Formula & Symmetry & Case & Theory & Result & measured \\
\hline
cubic LiCaIrH$_6$ & F$\bar{4}$3m, cubic & - & HSE06@PBE & calculated width of the largest electronic gap close to E$_F$ 4.743 eV; calculated HOMO-LUMO gap 4.743 eV & - \\
monoclinic Ga$_4$AlPAs$_4$ & Cm, monoclinic & (010) slab, thickness t = 7.9 Å & HSE06@PBE & calculated VBM–CBM gap 1.72 eV & - \\
alpha-gallium sesquioxide & - & (0001) slab, thickness t = 4.5 Å & rev-vdW-DF2 & electron affinity χ 4.09 eV & Ga2O3 (C2/m): electron affinity = 4 eV (approximate) \\
trigonal InGaSe$_2$ & P3m1, trigonal & free-standing 2D crystal, 4-layer slab & LDA & m$_e$* 0.13 m0 & - \\
tetragonal PbGeSi$_{14}$ & P$\bar{4}$2m, tetragonal & neutral $\mathrm{Cu_{i}}$, 32-site supercell & GGA-PBEsol & largest host-atom relaxation distance 0.127 angstrom & - \\
zirconium sulfocarbide MAX phase & P6$_3$/mmc, hexagonal & $\mathrm{N_{C}}$, sublattice concentration 1/8 & r²SCAN & density of states within about 0.4 eV of the Fermi energy 0.241 states/eV per atom & - \\
PdSe2 & Pa-3 & (110) surface, 6.6 Å film & PET-MAD-S 1.6 (machine-learned potential) & surface energy per unit area 0.56 J/m² & - \\
LiZnP & - & (110) film, about 8 Å thick, with Hg for the outermost Li & GGA-PBEsol & average nearest-neighbor distance ⟨d$_{NN}$⟩ 2.467 angstrom; vertical distance between the top and bottom atoms 7.832 angstrom; minimum distance d$_{min}$ from a substitution site to any atom in the rest of the slab 2.751 angstrom & - \\
trigonal GaAlNP & P3m1, trigonal & - & PET-MAD-S 1.6 (machine-learned potential) & lowest zone-centre optic mode frequency (negative when imaginary) 122.5 cm⁻¹ & - \\
orthorhombic indium monoiodide & Cmcm, orthorhombic & (001) slab, thickness t = 9.4 Å & GGA-PBE & electron affinity χ 3.41 eV & - \\
In2PSb & P3m1 & - & GGA-PBEsol & cell volume per atom 29.8 Å³ per atom & - \\
cubic GeTe & Fm-3m & (100) surface, 6.0 Å film & r²SCAN & electron affinity χ 3.45 eV & GeTe (R3m): electron affinity = 4.2 eV (2e+20 carriers per cm³, from Al-Al2O3-GeTe junction, tunnelling) \\
rhombohedral Li$_4$TaBiV$_2$O$_{12}$ & R3, rhombohedral & - & MACE-MPA-0 (machine-learned potential) & Voigt–Reuss–Hill shear modulus 48.71 GPa; E$_{Hill}$ 124.8 GPa; single-crystal elastic constant C11 170.3 GPa; single-crystal elastic constant C12 61.58 GPa; single-crystal elastic constant C13 53.15 GPa; single-crystal elastic constant C33 179.3 GPa & - \\
trigonal Sc$_5$AlN$_6$ & P31m, trigonal & - & PET-OMAD-S (machine-learned potential) & cell volume per atom 12.6 Å³ per atom & - \\
monoclinic gallium orthoniobate & C2/m, monoclinic & (100) slab, thickness t = 6.0 Å & MACE-MPA-0+D3(BJ) (machine-learned potential) & surface energy per unit area 0.67 J/m² & - \\
triclinic In$_6$AlAs$_7$ & P1, triclinic & neutral $\mathrm{V_{As}}$ (site 2 of 7), 28-atom supercell, elemental reference states & r²SCAN & E$_f$ 2.78 eV & - \\